[harmonic transition-state theory on optB88-vdW//rev-vdW-DF2] splitting of chemisorbed CH3CH2CH into adsorbed CH3CH2C and a hydrogen adatom on Al-terminated RuAl(100) (remark: the same calculation in rev-vdW-DF2 missed its lab check on barriers): log10 of the forward rate constant in s⁻¹ (200 °C) = -2.0, log10 of the forward rate constant in s⁻¹ (300 °C) = 0.6, log10 of the forward rate constant in s⁻¹ (400 °C) = 2.4, log10 of the backward rate constant in s⁻¹ (300 °C, per site at unit coverages) = 5.7
[harmonic transition-state theory on optB88-vdW//rev-vdW-DF2] bond scission of adsorbed CH2C(O)CHCO that gives CHC(O)CHCO* and H* on ruthenium (10-11) (remark: the same calculation in rev-vdW-DF2 missed its lab check on barriers): log10 of the forward rate constant in s⁻¹ (200 °C) = 4.9, log10 of the forward rate constant in s⁻¹ (300 °C) = 6.4, log10 of the forward rate constant in s⁻¹ (400 °C) = 7.4, log10 of the backward rate constant in s⁻¹ (300 °C, per site at unit coverages) = 7.0
[harmonic transition-state theory on rev-vdW-DF2] conversion of the adsorbed acetylacetonate complex Al(acac)I to Al(acac)* and I* on Al3Sc(111) terminated by a mixed aluminum–scandium layer, acac: acetylacetonate (remark: this method missed its lab check on barriers): log10 of the forward rate constant in s⁻¹ (200 °C) = 10.1, log10 of the forward rate constant in s⁻¹ (300 °C) = 10.8, log10 of the forward rate constant in s⁻¹ (400 °C) = 11.2, log10 of the backward rate constant in s⁻¹ (300 °C, per site at unit coverages) = 10.7
[harmonic transition-state theory on optB88-vdW//rev-vdW-DF2] the reaction CH3Br* → CH3* + Br* on Si-terminated Mo3Si(110) (remark: the same calculation in rev-vdW-DF2 missed its lab check on barriers): log10 of the forward rate constant in s⁻¹ (200 °C) = 4.2, log10 of the forward rate constant in s⁻¹ (300 °C) = 5.8, log10 of the forward rate constant in s⁻¹ (400 °C) = 6.9, log10 of the backward rate constant in s⁻¹ (300 °C, per site at unit coverages) = -5.8, log10 of the reaction probability per collision from the gas (300 °C) = -4.4
[harmonic transition-state theory on r²SCAN+rVV10//rev-vdW-DF2] IrF6* + Si* → IrF5* + SiF* step on the (111) surface of Ir (remark: the same calculation in rev-vdW-DF2 missed its lab check on barriers): log10 of the forward rate constant in s⁻¹ (200 °C, per site at unit coverages) = 7.8, log10 of the forward rate constant in s⁻¹ (300 °C, per site at unit coverages) = 8.7, log10 of the forward rate constant in s⁻¹ (400 °C, per site at unit coverages) = 9.3, log10 of the backward rate constant in s⁻¹ (300 °C, per site at unit coverages) = -17.0
[harmonic transition-state theory on RPBE//rev-vdW-DF2] reaction TiBr4* + H* → TiBr3* + HBr* on Si/Ti-terminated C54-TiSi2(131) (axes a < b < c) (remark: probably too high; only an estimate, as no saddle converged): log10 of the forward rate constant in s⁻¹ (200 °C, per site at unit coverages) = 5.2, log10 of the forward rate constant in s⁻¹ (300 °C, per site at unit coverages) = 7.0, log10 of the forward rate constant in s⁻¹ (400 °C, per site at unit coverages) = 8.2, log10 of the backward rate constant in s⁻¹ (300 °C, per site at unit coverages) = 12.5
[harmonic transition-state theory on r²SCAN+rVV10//rev-vdW-DF2] elementary step Ta(NH)Br2* → Ta(NH)Br* + Br* on the N-terminated (10-11) surface of ε-phase TaN (remark: the same calculation in rev-vdW-DF2 missed its lab check on barriers; the saddle is mainly another motion than the bond's breaking): log10 of the forward rate constant in s⁻¹ (200 °C) = 6.4, log10 of the forward rate constant in s⁻¹ (300 °C) = 7.4, log10 of the forward rate constant in s⁻¹ (400 °C) = 8.1, log10 of the backward rate constant in s⁻¹ (300 °C, per site at unit coverages) = 5.9
[harmonic transition-state theory on r²SCAN+rVV10//rev-vdW-DF2] the reaction HI* + F* → HF* + I* on Mo(110) (remark: the same calculation in rev-vdW-DF2 missed its lab check on barriers): log10 of the forward rate constant in s⁻¹ (200 °C, per site at unit coverages) = 12.0, log10 of the forward rate constant in s⁻¹ (300 °C, per site at unit coverages) = 12.1, log10 of the forward rate constant in s⁻¹ (400 °C, per site at unit coverages) = 12.2, log10 of the backward rate constant in s⁻¹ (300 °C, per site at unit coverages) = 4.9
[harmonic transition-state theory on rev-vdW-DF2] the reaction CoH(PF3)* → Co(PF3)* + H* on Al/Co-terminated CoAl(110) (remark: this method missed its lab check on barriers; a ligand is bound by another atom than usual; the program warned about an electronic state): log10 of the forward rate constant in s⁻¹ (200 °C) = 12.2, log10 of the forward rate constant in s⁻¹ (300 °C) = 12.5, log10 of the forward rate constant in s⁻¹ (400 °C) = 12.7
[harmonic transition-state theory on r²SCAN+rVV10//rev-vdW-DF2] reaction CoCp2* + O* → Co(cyclo[CCHCHCHCH])(Cp)* + OH* on Co(0001) (remark: the same calculation in rev-vdW-DF2 missed its lab check on barriers): log10 of the forward rate constant in s⁻¹ (200 °C, per site at unit coverages) = 8.2, log10 of the forward rate constant in s⁻¹ (300 °C, per site at unit coverages) = 8.9, log10 of the forward rate constant in s⁻¹ (400 °C, per site at unit coverages) = 9.4
[harmonic transition-state theory on rev-vdW-DF2] the reaction Rh(C2H4)(Cp)* → Rh(C2H4)* + (Cp)* on Rh(111) (remark: this method missed its lab check on barriers; DFT didn't follow the whole path): log10 of the forward rate constant in s⁻¹ (200 °C) = 11.9, log10 of the forward rate constant in s⁻¹ (300 °C) = 12.1, log10 of the forward rate constant in s⁻¹ (400 °C) = 12.2, log10 of the backward rate constant in s⁻¹ (300 °C, per site at unit coverages) = 8.5
[harmonic transition-state theory on rev-vdW-DF2] the reaction MoBr4* + SiH3* → MoBr3* + SiH3Br* on Si-terminated tetragonal MoSi2(112) (remark: this method missed its lab check on barriers; only an estimate, as no saddle converged): log10 of the forward rate constant in s⁻¹ (200 °C, per site at unit coverages) = 7.2, log10 of the forward rate constant in s⁻¹ (300 °C, per site at unit coverages) = 7.9, log10 of the forward rate constant in s⁻¹ (400 °C, per site at unit coverages) = 8.3, log10 of the backward rate constant in s⁻¹ (300 °C, per site at unit coverages) = 0.9